DFT results

Formula	Space group	Functional	Remark	Result
TaAl	P2<sub>1</sub>/m	DFT-r2SCAN	-	mean Bader charge (Ta) -0.22 e; mean Bader charge (Al) 0.22 e
La<sub>3</sub>In<sub>5</sub>O<sub>12</sub>	Ia-3d	DFT-r2SCAN	-	bulk over shear modulus 2.47; longitudinal sound speed 5.55 km/s; transverse sound speed 2.85 km/s; mean sound speed 3.19 km/s; Debye temperature 385 K; minimum lattice thermal conductivity 1.0 W/(m K)
Pr<sub>3</sub>Ni<sub>6</sub>Ga<sub>2</sub>	Im-3m	DFT-r2SCAN	-	quadrupole coupling size (Ga) 13.6 MHz; highest NQR line (Ga) 6.81 MHz
Na<sub>3</sub>Er<sub>2</sub>TmTe<sub>6</sub>	C2/m	r2SCAN+rVV10	-	formation energy -1.6 eV/atom
Co3Pt7	C2/m	DFT-r2SCAN	-	computed band gap with spin-orbit coupling 0.00 eV
Cs3IO5	Cmcm	DFT-r2SCAN	-	shear modulus 13.8 GPa; Young's modulus 35.8 GPa; Poisson ratio 0.30; density 5.05 g/cm³; hydrostatic bulk modulus 27.7 GPa; universal anisotropy index 0.51
Ba<sub>2</sub>PdO<sub>4</sub>	I4/mmm	DFT-r2SCAN	-	unscreened plasma energy of free electrons 3.06 eV; least unscreened plasma energy over polarisations 0.50 eV; lowest plasmon 2.30 eV; interband onset 0.42 eV; width of clear window above plasmon 0.00 eV; sunlight absorbed by an opaque piece 66 %
Na2Ti2Bi2O	I4/mmm	DFT-r2SCAN	-	net magnetic moment 0.0 μB/atom
CrPdAl2	P4/mmm	DFT-r2SCAN	-	plasma frequency 4.26 eV; rms Fermi velocity 6.27 ×10⁵ m/s; resistivity times mean free path 17.6 ×10⁻¹⁶ Ω m²; lowest plasma frequency 2.73 eV; highest plasma frequency 4.85 eV; resistivity times mean free path along best axis 13.8 ×10⁻¹⁶ Ω m²
Sr<sub>2</sub>Ir<sub>3</sub>CuGe<sub>4</sub>	P-4m2	DFT-r2SCAN	-	formation energy -0.5 eV/atom
Mn<sub>5</sub>Si<sub>3</sub>	Cmmm	DFT-r2SCAN	-	mean Bader basin volume (Mn) 11.0 Å³; mean Bader basin volume (Si) 13.8 Å³
SrCe(AsO<sub>4</sub>)<sub>2</sub>	I-4	DFT-r2SCAN	-	hole mass (in the ab plane) 9.6 m_e; hole mass (along c) 13 m_e
Na4Sc3MoO8	R-3m	r2SCAN+U	-	largest spin moment within a sphere 1.76 μB
AgCdAsO4	Fdd2	r2SCAN + spin-orbit coupling	-	valence spin splitting 18 meV; conduction spin splitting 0.00 meV
Y<sub>4</sub>ScIn	P2<sub>1</sub>/m	DFT-r2SCAN	-	electrons per atom (filled shells, Y 4d) 2.1; band centre from the Fermi level (filled shells, Y 4d) -1.04 eV; electrons per atom (filled shells, Sc 3d) 1.7; band centre from the Fermi level (filled shells, Sc 3d) -0.79 eV; electrons per atom (filled shells, In 5s) 1.2; band centre from the Fermi level (filled shells, In 5s) -5.67 eV
CsAgSe<sub>4</sub>	P2<sub>1</sub>2<sub>1</sub>2<sub>1</sub>	r2SCAN+rVV10	-	formation energy -0.5 eV/atom
ScTiAl	P63/mmc	DFT-r2SCAN	-	site moments (Sc) 0.37 μB; site moments (Ti) 0.95 μB; site moments (Al) -0.06 μB
Ca<sub>2</sub>AuAl	Amm2	DFT-r2SCAN	-	nearest neighbours (Au–Al) 2.58 Å; nearest neighbours (Ca–Al) 3.14 Å; nearest neighbours (Ca–Au) 3.17 Å
Zr<sub>2</sub>MnAu	P4/mmm	DFT-r2SCAN	-	resistivity times mean free path along worst axis 13.2 ×10⁻¹⁶ Ω m²; spin polarisation of current 39 %
Fr<sub>2</sub>AgNiF<sub>6</sub>	I4/mmm	r2SCAN+U	-	hole mass (in the ab plane) 3.4 m_e; hole mass (along c) 0.82 m_e
Ni<sub>2</sub>Zn<sub>11</sub>	I-43m	DFT-r2SCAN	-	states at the Fermi level 0.13 per eV per atom
TaNi9Si2	P4/mmm	DFT-r2SCAN	metallic, and in good metals electrons carry most of the heat	bulk over shear modulus 2.14; longitudinal sound speed 6.33 km/s; transverse sound speed 3.39 km/s; mean sound speed 3.79 km/s; Debye temperature 508 K; minimum lattice thermal conductivity 1.5 W/(m K)
Au<sub>2</sub>Ge<sub>3</sub>	P6<sub>3</sub>/mmc	DFT-r2SCAN	-	resistivity times mean free path along worst axis 13.2 ×10⁻¹⁶ Ω m²
MgZnGa4	P-1	DFT-r2SCAN	-	nearest neighbours (Zn–Ga) 2.52 Å; nearest neighbours (Ga–Ga) 2.57 Å; nearest neighbours (Mg–Ga) 2.73 Å